Computed values

| formula | symmetry | system | functional | remark | surface energy [J/m2] |
|---|---|---|---|---|---|
| Pt2NiCd(010) surface | #12 | 4.1 Å film | PBE | - | 1.64 |
| TaNb2N3 | P-62m | (10-10) surface, 8.9 Å film | PET-OMat-S (machine-learned potential) | - | 2.27 |
| SrH2(311) surface | #225 | 10.6 Å film | LDA | doubtful: it includes the strain energy of another functional's geometry | 0.85 |
| Cd2ZnS2Se | Imm2 | (010) surface, 8.3 Å film | Stillinger-Weber (force field) | - | 0.93 |
| TiZrN2 | P4/mmm | (110) surface, 8.8 Å film | PET-OMAD-S (machine-learned potential) | - | 1.28 |
| NaScPd2(110) surface | #123 | 4.6 Å film | PET-OMAD-S (machine-learned potential) | - | 0.85 |
| TaTiRu2(110) surface | #123 | 8.8 Å film | PET-OMAD-S (machine-learned potential) | - | 2.38 |
| RuIr(110) surface | #123 | 9.5 Å film | PBE | doubtful: it includes the strain energy of another functional's geometry | 3.17 |
| Zn5S3Se2(11-20) surface | #160 | 3.9 Å film | PET-MAD-S 1.6 (machine-learned potential) | - | 0.39 |
| β-MoB2(11-20) surface | #166 | 9.1 Å film | PBEsol | doubtful: it includes the strain energy of another functional's geometry | 3.51 |
| Ga3AsSb2(010) surface | #44 | 12.7 Å film | PET-MAD-S 1.6 (machine-learned potential) | - | 0.55 |
| zinc-blende HgTe(110) surface | - | 11.6 Å film | PBEsol | - | 0.19 |